Simulation summary

Task: estimate the hybrid DFT (HSE06) result for the (101) surface of tetragonal Rb2Cu2TiS4 [No. 132] (terminated by S over S, from the bulk band edges).
Answer: EA 2.6 eV

Q: What does hybrid DFT (HSE06) give for the (111) surface of vacancy-ordered double perovskite rubidium hexachloropalladate (terminated by RbCl3 over Pd, from the bulk band edges)?
A: The EA is 5.3 eV.

Task: estimate the hybrid DFT (HSE06) result for the (11-20) surface of rhombohedral Li2(BH4)(NH2) [No. 148] (terminated by H over 2 H and Li, from the bulk band edges).
Answer: EA 0.9 eV

Q: What does DFT (r2SCAN) give for the (10-2) surface of BaGaSbO5 [C2/c] (ending in 2 O over BaGaSbO, from the bulk band edges)?
A: The EA is 3.4 eV.

Q: What does hybrid DFT (HSE06) give for the (101) surface of CuZn2AlS4 [I-42m] (ending in half a plane of Cu over S, from the bulk band edges)?
A: The EA is 3.2 eV.

Q: What does hybrid DFT (HSE06) give for the (203) surface of Ta2O5 [Pmma] (ending in 2 O over TaO2, from the bulk band edges)?
A: The EA is 3.7 eV.
In the lab, Ta2O5 (phase not stated) shows an electron affinity of 3.3 eV.

Q: What does hybrid DFT (HSE06) give for the (001) surface of triclinic BiZn2VO6 [No. 2] (terminated by O (out of VO2) over VO (out of VO2) and O, from the bulk band edges)?
A: The EA is 4.4 eV.

Task: estimate the r2SCAN+U result for the (001) surface of double perovskite Ca2NiWO6 (terminated by 2 O over NiW, from the bulk band edges).
Answer: EA 3.2 eV

Task: estimate the r2SCAN+rVV10 result for the (001) surface of orthorhombic Ba2In5P5 [No. 62] (terminated by Ba2InP over InP, In and P, from the bulk band edges).
Answer: EA 2.5 eV

Q: What does DFT (r2SCAN) give for the (11-1) surface of monoclinic fergusonite-type holmium niobate (terminated by O over Ho, from the bulk band edges) (remark: 4f levels left out)?
A: The EA is 1.8 eV.

Task: estimate the DFT (r2SCAN) result for the (10-10) surface of hexagonal molybdenum disilicide (terminated by a half layer of Si over Si, from the bulk band edges).
Answer: EA 4.2 eV

Q: What does r2SCAN+rVV10 give for the (001) surface of C12H6Br2Cu2FeN8 [C2/c] (ending in H over H, from the bulk band edges)?
A: The EA is 3.4 eV.